First-principles data

DFT-r2SCAN run on trigonal Ba3OS2 [P-3m1], ordered, space group P3m1, 17% unlike pairs finished: volume per atom = 29 Å³/atom
r²SCAN+D3(BJ) run on monoclinic Bi2Sb4SeTe8 [Cm] finished: volume per atom = 33 Å³/atom